{"compound": "MnSi2 (manganese disilicide)", "space_group": "P6_422", "method": "r²SCAN", "magnetic moment per atom [μ_B/atom]": 0.33}
{"compound": "TiAg3", "space_group": "P6_3/mmc", "system": "-2% (0001) biaxial strain", "method": "HSE06", "magnetic moment per atom [μ_B/atom]": 0.51}
{"compound": "PtPdCo3Ni", "space_group": "R3m", "method": "PBEsol", "magnetic moment per atom [μ_B/atom]": 1.11}
{"compound": "VW3Se7Te", "space_group": "P3m1", "method": "rVV10", "magnetic moment per atom [μ_B/atom]": 0.08}
{"compound": "BeHgMnSe3", "space_group": "Imm2", "method": "PBEsol+SOC", "remark": "not the ground state", "magnetic moment per atom [μ_B/atom]": 0.83}
{"compound": "Mn2FeSi", "space_group": "P4/mmm", "system": "at the lattice parameters of Mn2FeZn", "method": "PBEsol+SOC", "magnetic moment per atom [μ_B/atom]": 1.19}
{"compound": "LaFeF6", "space_group": "Fm-3m", "system": "-1.6% (110) biaxial strain", "method": "SCAN", "magnetic moment per atom [μ_B/atom]": 0.62}
{"compound": "CsOsF6 (cesium hexafluoroosmate(V))", "space_group": "R-3m", "system": "+3.6% shear, axes [1-100] and [11-20]", "method": "HSE12s", "magnetic moment per atom [μ_B/atom]": 0.38}